Computed values

| Formula | Case | Theory | Remark | Result |
|---|---|---|---|---|
| I/Cu(111) at a coverage of 6.1 atoms/nm² | recoil ejection of I from the surface, 3.1 eV primary knock-on atom I in the topmost position, 3 I–Cu bonds to the slab, directed along the normal toward vacuum, 0.66 nm² cell, 0 K, one simulation | r²SCAN molecular dynamics | may be off, as the trajectory didn't conserve energy well | greatest force pulling the I back 1.47 eV/Å; rise of the I at the greatest force 0.70 Å; angle of its flight from the normal (as the I comes clear) 0 degrees; kinetic energy of its lateral motion (as the I comes clear) 0.00 eV; kinetic energy of the slab (as the I comes clear) 0.19 eV; largest displacement in the slab (as the I comes clear) 0.14 Å |
| A-La$_{2}$O$_{3}$ | antimony dopant on a lanthanum site (Sb$_{La}$), charge -1, spin 1/2, about Cs symmetry, nucleus: Sb with 3 O at 2.04 to 2.17 Å, part of the defect and with the most spin | DD-PBE0 on HSE06 geometries | this charge is never the stable one | quadrupole coupling eQVzz/h of ¹²¹Sb 575 MHz; net spin on the atom (in its Voronoi cell) 0.466 electrons |